{"formula": "alpha-Sn", "sg": "Fd-3m", "case": "Co substituting for Sn, 1 in 32", "xc": "r2SCAN+rVV10", "maximum spin magnetic moment on a single atom [μB]": 1.872}
{"formula": "MgPb2SSe2", "sg": "Imm2", "xc": "WC", "remark": "doubtful: it includes the strain energy of another functional's geometry", "formation enthalpy [eV/atom]": -0.76}
{"formula": "trigonal CoNi2(0001) surface", "sg": "P-3m1, No. 164", "case": "slab thickness = 6.0 Å", "xc": "r2SCAN-L", "total magnetic moment per atom [Bohr magnetons per atom]": 1.07}
{"formula": "tetragonal Sc4ZrZn(110) surface", "sg": "P4/mmm, No. 123", "case": "slab thickness = 9.1 Å", "xc": "r2SCAN+D3(BJ)-ATM", "DOS within ~0.2 eV of E_F [states/eV per atom]": 1.366}
{"formula": "rhombohedral In7AlP6As2", "sg": "R3m, No. 160", "case": "Vac(P)⁰ (site 6 of 6), cell size N_atoms = 48", "xc": "r2SCAN", "remark": "doubtful", "total spin magnetic moment of the cell [μB]": 0.333, "maximum spin magnetic moment on a single atom [μB]": 0.040}
{"formula": "CrPd2O6", "case": "Cr(Pd)⁰ in a sheet, cell size N_atoms = 27", "xc": "r2SCAN", "remark": "doubtful", "electron affinity [eV]": 7.53}
{"formula": "Cu6Ru6NbIr3", "sg": "P3m1", "xc": "r2SCAN", "DOS within ~0.4 eV of E_F [states/eV per atom]": 0.762, "formation energy referenced to the P-3m1 phases of Cu3Ru3Ir2 and Cu3Ru3Nb2 [meV atom⁻¹]": 31.76}
{"formula": "monoclinic SnTiNb2S8", "sg": "Cm, No. 8", "xc": "rVV10", "DOS within ~0.4 eV of E_F [states/eV per atom]": 0.399}
{"formula": "PtTeCl2", "sg": "P-1", "case": "sheet, 2 layers", "xc": "rev-vdW-DF2", "ionization potential (IP) [eV]": 6.91}
{"formula": "HfNbSn2S8", "case": "sheet", "xc": "HSE12s", "electron work function [eV]": 5.79}
{"formula": "monoclinic ZrSn3Se8", "sg": "P2/m, No. 10", "xc": "LDA", "remark": "doubtful: it includes the strain energy of another functional's geometry", "formation enthalpy [eV/atom]": -0.53}
{"formula": "tetragonal MgEr2", "sg": "I4/mmm, No. 139", "xc": "MACE-MPA-0 (machine-learned potential)", "formation enthalpy [eV/atom]": -0.03}